DFT results

r2SCAN predicts that As₂LaO₂Ru₂Th [#99] has a heat of formation of -2.14 eV/atom.